Calculated properties

When the reaction O-SiCl3* + H2O + H2O → O-SiCl2(OH)* + HCl + H2O (co-reactant's ligand exchange; following O-H* + SiCl4 → O-SiCl3* + HCl; the grafted Si is bonded to one O of the surface) on OH-terminated α-cristobalite SiO₂(101), 4.9 single SiOH/nm² (1.63 nm² slab cell) is calculated with transition-state theory on ωB97M-V//r2SCAN+rVV10 with a CCSD(T) cluster correction (remark: r2SCAN+rVV10 missed its lab check on barriers; a higher saddle may lie on the way; the products lie above the transition state), the log10 of the surface reaction rate constant in s⁻¹, starting from the adsorbed state, at 100 °C is 2.5, the log10 of the surface reaction rate constant in s⁻¹, starting from the adsorbed state, at 200 °C is 4.4, the log10 of the surface reaction rate constant in s⁻¹, starting from the adsorbed state, at 300 °C is 5.7 and the log10 of the surface reaction rate constant in s⁻¹, starting from the adsorbed state, at 400 °C is 6.5.
When the reaction SiH2Cl* → SiH2* + Cl* (decomposition of an adsorbed fragment; the group's Cl moves to a surface Si atom that is three or more bonds from its site, and its Si atom bonds to a surface Si atom that is two bonds from its site) at the two atoms of one dimer (Si-SiH2Cl and Si-Cl) on otherwise clean Si(001)-2×1 under −3.0% in-plane strain (2.22 nm² slab cell) is calculated with transition-state theory on HSE06-D3(BJ)//r2SCAN+rVV10 (remark: r2SCAN+rVV10 missed its lab check on barriers; a state with two lone dangling bonds may have a lower, spin-polarized form), the log10 of the rate constant in s⁻¹ at 400 °C is 8.1, the log10 of the rate constant in s⁻¹ at 600 °C is 9.0, the log10 of the rate constant in s⁻¹ at 800 °C is 9.5 and the log10 of the rate constant in s⁻¹ at 1000 °C is 9.8.